DFT results

Compound, Symmetry, Case, Theory, Remark, Result, expt.
BrMg2P (11-20), "R3m, rhombohedral", 12.7 Å thick, PBE0@PBE, -, computed E_gap 2.4 eV, -
ordered Sb2Se1.5Te1.5 (010), "C2/m, monoclinic", 4.2 Å thick, PBEsol, -, ionization energy 5.1 eV, -
NbNiSi (110), "F-43m, cubic", 9.8 Å thick, LDA, -, electronic DOS in a window of about ±0.2 eV centered on the Fermi energy 0.428 states/eV per atom, -
mercury sulfide, "P63mc, hexagonal", "Ga-for-Hg substitution (site 2 of 3), site fraction 1/18", PBE, -, "lattice parameter along the a axis 4.235 Å; c-axis length 20.67 Å; ⟨d_NN⟩ (dopant site, 4-fold coordination) 2.357 Å; change in average atomic volume -0.588 %", -
ordered Hf0.5Ti0.5O2, "I41md, tetragonal", -, PBE, -, volumetric mass density 6.872 g/cm3; mean distance to the closest neighbouring atom 1.983 Å; lattice parameter along the a axis 6.731 Å; c-axis length 6.195 Å; mean Hf–neighbor distance (6 nearest neighbors) 2.081 Å, Hf0.5Ti0.5O2 (Pbcn): density = 7.21 g/cm³
AsGa3P2 (100), "I-4m2, tetragonal", 7.8 Å thick, LDA, -, ionization energy 5.3 eV, -
ordered Si0.5Ge0.5O2 (100), "P21, monoclinic", 13.0 Å thick, r2SCAN, -, ionization energy 7.2 eV, -
La4O9Y2, "P-1, triclinic", "neutral O-site vacancy (site 5 of 5), 30-atom host supercell, chemical potentials taken from the elemental phases", SevenNet-0+D3(BJ) (machine-learned potential), -, energy of formation 6.4 eV, -
ordered Ta0.5Nb0.5N, "Pmma, orthorhombic", "Zr-for-Nb substitution, site fraction 1/8", PBE, -, "lattice parameter along the a axis 5.589 Å; unit-cell edge length b 2.988 Å; c-axis length 5.177 Å; ⟨d_NN⟩ (dopant site, 6-fold coordination) 2.260 Å; change in average atomic volume 0.677 %", -
GeSbTe4Y, -, sheet, r2SCAN, doubtful, conduction band minimum below the vacuum level 3.5 eV, -
Co2NiSi6 (100), "Immm, orthorhombic", 5.7 Å thick, LDA, -, workfunction 5.1 eV, -
HgMnO3, Pm-3m, "Ag substituting for Hg, 25% Ag", PBEsol+U, -, total magnetic moment per cell 11.6 μ_B; maximum site-projected spin moment 2.988 μ_B, -